Li2HgSiSe4(100) slab (No. 121), 14.3 Å slab by r2SCAN+rVV10 -> calculated band gap 1.0 eV
Nb12Bi3Sb (No. 202) by r2SCAN meta-GGA -> electronic density of states near the Fermi level (within about 0.4 eV) 0.575 states/eV per atom, enthalpy of mixing ΔH_mix from the Pm-3n end members Nb3Bi and Nb3Sb 0.313 meV atom⁻¹
VRh2, slab cut parallel to the (100) plane, thickness ≈ 10 Å by GGA-PBEsol -> electronic density of states near the Fermi level (within about 0.2 eV) 1.061 states/eV per atom
KNaHg2Br6 (R-3), (11-20) surface, 3.6 Å film by GGA-PBEsol -> calculated minimum direct energy gap 2.929 eV
baddeleyite (ZrO2), (110) slab, 10.9 Å slab by r2SCAN meta-GGA -> electron affinity (EA) 1.9 eV [measured: ZrO2 (phase not stated): electron affinity = 2.07 eV]
LuCuO2(11-20) slab (No. 166), 6.8 Å slab by MS1 -> ionisation energy 4.2 eV
Zr3TiNb2Sn2Pb (No. 38) by PET-OMat-S (machine-learned potential) -> Hill shear modulus 42.94 GPa, Young's modulus (Voigt–Reuss–Hill average) 115.0 GPa, highest zone-center phonon frequency of the computed cell 257.6 cm^-1, enthalpy of mixing ΔH_mix from the P-62m end members Zr3Ti3Sn2Pb and Zr3Nb3Sn2Pb -5.060 meV atom⁻¹, Poisson's ratio (Voigt–Reuss–Hill average) 0.339, polycrystalline longitudinal sound velocity 4.662 km s⁻¹
SrTaIr(100) slab (No. 129), 6.8 Å slab by vdW-DF2 (remark: doubtful: it includes the strain energy of another functional's geometry) -> specific surface energy 1.3 J/m^2